Compound  Space group  Case  Method  Remark  Result
molybdenum monoarsenide (MoAs)  No. 187  (11$\bar{2}$0) face, d$_{slab}$ = 5.0 Å  DFT-LDA  -  work function 4.86 eV
Nb8Mo  I4/mmm  -  PET-MAD-S 1.6 (machine-learned potential)  -  C44 13.55 GPa; ν (Hill average) 0.414; longitudinal sound speed in the polycrystalline material 4.063 km/s; polycrystalline shear wave velocity 1.557 km/s; elastic Debye temperature θ$_D$ 200.7 K
Pb2Cd2S3Te  Cm  (010) surface, 6.1 Å film  HSEsol+SOC  doubtful: the cells may differ in a second way, such as a distortion that only some of them made, so their differences needn't come from the stated change  calculated direct band gap 2.283 eV
(100) InMg$_2$NaSe$_4$ surface  No. 121  d$_{slab}$ = 6.2 Å  r2SCAN+D3(BJ)  -  IP 5.65 eV
Pd2Ni  C2/m  -  DFT (PBEsol)  -  unit-cell edge length a 10.20 Å; lattice parameter b 2.710 Å; unit cell dimension c 6.052 Å; density ρ 11.26 g/cm^3; mean nearest-neighbor separation 2.521 Å; β angle of the conventional unit cell 106.7 degrees
InMg$_3$  No. 194  -  DFT (PBEsol)  -  D(E) averaged from about 0.4 eV below to about 0.4 eV above E$_F$ 0.423 states/eV per atom
MgY2Rh  P4/mmm  neutral He interstitial, 32-atom cell  r2SCAN+SOC  -  D(E) averaged from about 0.4 eV below to about 0.4 eV above E$_F$ 0.680 states/eV per atom
NbWSSe3  Pmn21  Te substituting for S, 1 in 4  GFN1-xTB (tight binding)  -  D(E) averaged from about 0.4 eV below to about 0.4 eV above E$_F$ 0.595 states/eV per atom
(100) AlSc$_6$N$_7$ surface  No. 12  d$_{slab}$ = 9.8 Å  HSE06 hybrid DFT  -  calculated energy band gap 1.79 eV
Cu$_2$AgAu$_4$  No. 55  substitutional lithium impurity at the gold site ($\mathrm{Li_{Au}}$) (12-fold site), substitution level 1/16  r2SCAN meta-GGA  -  ΔE$_{sub}$ -0.98 eV
Bi$_2$PdZr$_6$  No. 157  neutral zirconium vacancy ($\mathrm{V_{Zr}}$) (13-fold site), simulation box of 27 atoms  r2SCAN meta-GGA  -  mean outward relaxation of the nearest neighbours around the defect -0.019 Å; displacement d$_{max}$ of the most displaced host atom 0.107 Å
IrThSi$_3$  No. 107  substitutional gallium impurity at the silicon site ($\mathrm{Ga_{Si}}$) (5-fold site), -2% biaxial strain in the (001) plane (indexed on the ordered cell), 6.67% Ga doping  DFT (PBEsol)  -  unit-cell edge length a 4.152 Å; unit cell dimension c 9.890 Å; mean distance between the dopant and its 5 nearest neighbours 2.555 Å; volume change per atom 0.516 %
L12 titanium trialuminide  -  substitutional zinc impurity at the aluminum site ($\mathrm{Zn_{Al}}$), substitution level 1/24  r2SCAN+rVV10  doubtful: it includes the strain energy of another functional's geometry  ΔE$_{sub}$ -0.11 eV
Cd$_2$BeO$_3$  No. 36  -  r2SCAN meta-GGA  -  directional harmonic mean hole mass ⟨1/m$_h$*⟩⁻¹ 1.372 m₀
(010) CuV$_3$ surface  No. 65  d$_{slab}$ = 7.8 Å  vdW-DF-C09  doubtful: it includes the strain energy of another functional's geometry  surface energy σ 2.83 J m⁻²
IrZn$_7$Cr  No. 44  -  DFT-LDA  -  D(E) averaged from about 0.4 eV below to about 0.4 eV above E$_F$ 0.455 states/eV per atom; electron spin polarization in an energy window around E$_F$ 2.54 %; highest spin moment of any atom 2.838 Bohr magnetons